Within r2SCAN+rVV10, Cu2GeTe3(010) (Imm2) on an AlInAs2(100) (P-4m2) [zincblende (110)] substrate (remark: this method failed a lab check: work of separation) is found to have a work of separation (WoS) of 1.24 J/m^2.

Ba3As2O8(0001) (R-3m) on a ZnO(11-20) (P63mc) substrate was studied in r2SCAN+rVV10, where its work of separation (WoS) equals 0.77 J/m^2, its shortest distance across the interface equals 2.04 Å and its interface dipole equals -1.90 eV.

Within r2SCAN+rVV10, Fd-3m LuRh2(100) on R-3m Bi4Se3(0001) is found to have a work of separation (WoS) of 2.16 J/m^2, a shortest distance across the interface of 2.52 Å and a Φ(LuRh2) − Φ(Bi4Se3) of -1.58 eV.

Ti3B4(001) (Immm) on a BaTiO3(11-20) (R3m) substrate was studied in r2SCAN+rVV10 (remark: this method failed a lab check: work of separation), where its work of separation (WoS) equals 1.96 J/m^2.

Within r2SCAN+rVV10, FeSi2(110) (Cmce) on a PbSe(111) (Fm-3m) substrate is found to have a work of separation (WoS) of 0.62 J/m^2, a shortest distance across the interface of 2.33 Å and an interface dipole of 1.10 eV.

Pd13Te3(100) (Fd-3m) on a TaB2(10-12) (P6/mmm) substrate was studied in r2SCAN+rVV10, where its work of separation (WoS) equals 4.28 J/m^2, its shortest distance across the interface equals 2.17 Å and its Φ(Pd13Te3) − Φ(TaB2) equals 0.68 eV.

ScGe(010) (Cmcm) on a KGa3(112) (I-4m2) substrate was studied in r2SCAN+rVV10 (remark: this method failed a lab check: work of separation), where its work of separation (WoS) equals 1.23 J/m^2.

NiAl(110) (Pm-3m) on a BaI2(001) (Pnma) substrate was studied in r2SCAN+rVV10 (remark: this method failed a lab check: work of separation), where its work of separation (WoS) equals 0.42 J/m^2.